Computed values

## Cs₂AlHF₄ (space group P4/mmm)
SevenNet-l3i5 (machine-learned potential) results
Debye temperature Θ_D from the average sound velocity: 231.0 K

## MgIrP (space group P2₁/c)
GGA-PBEsol results
Debye temperature Θ_D from the average sound velocity: 354.1 K

## Sn2PbP2Se6 (space group P-3)
r²SCAN results
Debye temperature Θ_D from the average sound velocity: 160.5 K

## ordered Cs₀.₅Rb₀.₅LaO₂ (space group P6̄m2)
GGA-PBEsol results
Debye temperature Θ_D from the average sound velocity: 285.1 K

## In₂AlN₂As (space group Imm2)
SevenNet-0 (machine-learned potential) results
Debye temperature Θ_D from the average sound velocity: 281.8 K

## Au3Al3SeS5 (space group Cm)
HSE results
Debye temperature Θ_D from the average sound velocity: 274.3 K

## NaSr3Sb2H (space group Immm)
GGA-PBEsol results
Debye temperature Θ_D from the average sound velocity: 259.4 K

## V₂W₂BC₃ (space group Cm)
PET-OMAD-S (machine-learned potential) results
Debye temperature Θ_D from the average sound velocity: 524.8 K

## SrNiAl2 (space group Cmcm)
GGA-PBEsol results
Debye temperature Θ_D from the average sound velocity: 377.5 K

## Zr₅TiNbBi (space group Amm2)
r²SCAN results
Debye temperature Θ_D from the average sound velocity: 237.5 K

## SnGe2SiO8 (space group P2/m)
MACE-MPA-0+D3(BJ) (machine-learned potential) results
Debye temperature Θ_D from the average sound velocity: 717.5 K

## TiRuO3 (space group P21/m)
GGA-PBEsol results
Debye temperature Θ_D from the average sound velocity: 475.4 K

## In₂NSb (space group Pmc2₁)
r²SCAN results
Debye temperature Θ_D from the average sound velocity: 232.7 K

## Au₈Ag₃Ga₂ (space group Cmmm)
GGA-PBEsol results
Debye temperature Θ_D from the average sound velocity: 165.6 K

## YSc₃Al₂N₆ (space group Cm)
HSE results
Debye temperature Θ_D from the average sound velocity: 812.5 K

## Ti₂SnO₆ (space group P3̄1m)
GGA-PBEsol results
Debye temperature Θ_D from the average sound velocity: 686.7 K